Within r2SCAN meta-GGA, Li3NdBi2 (space group P-3m1, No. 164) is found to have a CIE 1976 lightness of 70, an a* of 5, a CIE 1976 b* coordinate of -3 and a C* of 5.